{"formula": "orthorhombic LaOS", "sg": "Cmce", "xc": "r2SCAN", "electronic permittivity": 5.32, "ionic permittivity": 9.95, "refractive index": 2.31, "birefringence": 0.234, "reflectance below the gap": 0.156, "electronic polarisability [Å³ per formula unit]": 8.27}